| compound | space group | method | remark | formation energy from the elements [eV per atom] |
|---|---|---|---|---|
| monoclinic Ca₂Ir₂Al₃ | C2/m, No. 12 | r2SCAN+rVV10 | - | -0.74 |
| tetragonal Fe₂Co | I4/mmm, No. 139 | SevenNet-l3i5 (machine-learned potential) | - | -0.16 |
| monoclinic Sb₁₆Te₅Se | P2/m, No. 10 | r2SCAN+rVV10 | - | -0.06 |
| fluorite-type PtSn₂ | Fm3̄m, No. 225 | GGA-PBEsol | - | -0.49 |
| Mg8PdAu2 | Immm | GGA-PBEsol | - | -0.41 |
| trigonal ZrSn₃S₈ | P3m1, No. 156 | r2SCAN+rVV10 | doubtful: it includes the strain energy of another functional's geometry | -0.90 |
| orthorhombic LaPdSn₂ | Cmcm, No. 63 | MACE-MPA-0 (machine-learned potential) | - | -0.79 |
| tetragonal ZrPd₅In₄ | P4/mmm, No. 123 | PET-OMat-S (machine-learned potential) | - | -0.54 |
| Au4Cu | I4/mmm | MACE-MPA-0 (machine-learned potential) | - | -0.02 |
| FeSeS | P21/c | GGA-PBEsol | - | -0.59 |
| orthorhombic Nb₃WC₄ | Fmm2, No. 42 | RPA@r2SCAN | - | -0.20 |
| orthorhombic Ba₂PdTe | Imma, No. 74 | PET-OMAD-S+D3(BJ) (machine-learned potential) | - | -0.93 |
| tetragonal NdTeCl | P4/nmm, No. 129 | PET-OMat-S (machine-learned potential) | - | -1.93 |
| tetragonal NbZnGa | P4/nmm, No. 129 | PET-OMAD-S (machine-learned potential) | - | -0.22 |
| Ta5WAs6 | Amm2 | rVV10 | doubtful: it includes the strain energy of another functional's geometry | -0.19 |
| tetragonal MoNi₂Cu | P4/mmm, No. 123 | mBEEF | doubtful: it includes the strain energy of another functional's geometry | 0.02 |